tetragonal Ca4AsBiO (space group I4mm); M05-2X; theoretical band gap: 4.4 eV
tetragonal MgTiCuIn (space group P4mm); HSE06; lowest optical phonon at the zone centre (negative if imaginary): 94.64 cm⁻¹
tetragonal Hf3Si2 (space group P4/mbm), -0.5% (001) biaxial strain; HSE06; volume: 18 Å³/atom
hexagonal NaAgS (space group P63/mmc); PBEsol; elastic constant C44: 13.21 GPa; Poisson's ratio (Hill average): 0.349; longitudinal speed of sound in a polycrystal: 3.628 km/s; transverse speed of sound in a polycrystal: 1.747 km/s; elastic Debye temperature: 215.5 K